{"formula": "tetragonal NaBa2(BO3)F2", "sg": "P-421m", "xc": "DD-r²SCANH with spin-orbit coupling", "theoretical band gap [eV]": 7.22}
{"formula": "RbNaZnTe2", "sg": "C2/m", "xc": "HSE06 hybrid DFT", "theoretical band gap [eV]": 2.84}
{"formula": "trigonal CaPb2S3", "sg": "P-3m1", "xc": "HSE06 hybrid DFT", "theoretical band gap [eV]": 1.69}
{"formula": "rhombohedral WSi2N4", "sg": "R3m", "xc": "DD-r²SCANH with spin-orbit coupling", "theoretical band gap [eV]": 2.84}
{"formula": "hexagonal In2Sb(PO4)3", "sg": "P63", "xc": "r2SCAN meta-GGA", "theoretical band gap [eV]": 4.27}
{"formula": "tetragonal CaYBe4Si4", "sg": "P4/mmm", "xc": "r2SCAN meta-GGA", "theoretical band gap [eV]": 0.00}
{"formula": "tetragonal Cu2MoSe4", "sg": "I-42m", "xc": "HSE06 hybrid DFT", "theoretical band gap [eV]": 1.66}
{"formula": "orthorhombic BaIn2Te4", "sg": "Cccm", "xc": "HSE06 hybrid DFT", "theoretical band gap [eV]": 1.67}
{"formula": "Be2C", "sg": "Fm-3m", "xc": "DFT-LDA", "theoretical band gap [eV]": 1.21}
{"formula": "monoclinic AgAuS", "sg": "P21/m", "xc": "HSE06 hybrid DFT", "theoretical band gap [eV]": 0.85}
{"formula": "cubic Tl3TaSe4", "sg": "I-43m", "xc": "HSE06 hybrid DFT", "theoretical band gap [eV]": 2.78}
{"formula": "LiTiIr2", "sg": "P4/mmm", "xc": "r2SCAN meta-GGA", "theoretical band gap [eV]": 0.00}
{"formula": "orthorhombic K2BaCdAs2", "sg": "Pmc21", "xc": "r2SCAN meta-GGA", "theoretical band gap [eV]": 0.48}
{"formula": "rhombohedral Lu2GeI2", "sg": "R-3m", "xc": "HSE06 hybrid DFT", "theoretical band gap [eV]": 0.53}
{"formula": "cubic Sr3SbI3", "sg": "Pm-3m", "xc": "DD-RSH-CAM with spin-orbit coupling", "theoretical band gap [eV]": 2.28}
{"formula": "tetragonal KIO2F2", "sg": "P-4", "xc": "HSE06 hybrid DFT", "theoretical band gap [eV]": 5.79}
{"formula": "tetragonal Cd7Se6Cl2", "sg": "P-4m2", "xc": "HSE06 hybrid DFT", "theoretical band gap [eV]": 1.76}
{"formula": "LiHgSI", "sg": "Pna21", "xc": "HSE06 hybrid DFT", "theoretical band gap [eV]": 3.49}
{"formula": "Zn2SeCl2", "sg": "I-4m2", "xc": "HSE06 hybrid DFT", "theoretical band gap [eV]": 3.65}
{"formula": "CaMoN2", "sg": "P63/mmc", "xc": "HSE06 hybrid DFT", "theoretical band gap [eV]": 0.47}
{"formula": "hexagonal YHS", "sg": "P-6m2", "xc": "HSE06 hybrid DFT", "theoretical band gap [eV]": 2.50}
{"formula": "tetragonal LuOBr", "sg": "P4/nmm", "xc": "HSE06 hybrid DFT", "theoretical band gap [eV]": 5.65}
{"formula": "tetragonal Sn2PoTe", "sg": "P4/mmm", "xc": "HSE06 hybrid DFT", "theoretical band gap [eV]": 0.00}
{"formula": "CsGaSiO4", "sg": "P63", "xc": "HSE06 hybrid DFT", "theoretical band gap [eV]": 5.98}
{"formula": "orthorhombic RbMgHF2", "sg": "Pmma", "xc": "HSE06 hybrid DFT", "theoretical band gap [eV]": 5.81}
{"formula": "KP8", "sg": "P1", "xc": "HSE06 hybrid DFT", "theoretical band gap [eV]": 2.22}
{"formula": "BaGe2As2", "sg": "P42mc", "xc": "HSE06 hybrid DFT", "theoretical band gap [eV]": 0.70}
{"formula": "monoclinic Li3Cu2SbO6", "sg": "C2/c", "xc": "r2SCAN meta-GGA", "theoretical band gap [eV]": 1.60}
{"formula": "orthorhombic PtSiS", "sg": "Pbca", "xc": "GW (G0W0@r²SCAN)", "theoretical band gap [eV]": 1.80}
{"formula": "monoclinic RbGeH3", "sg": "Cm", "xc": "G0W0 with spin-orbit coupling", "theoretical band gap [eV]": 4.98}
{"formula": "tetragonal GaPBr4Cl4", "sg": "P-4m2", "xc": "r²SCAN+D4", "theoretical band gap [eV]": 2.29}
{"formula": "NaScF4", "sg": "P4/nbm", "xc": "HSE06 hybrid DFT", "theoretical band gap [eV]": 8.49}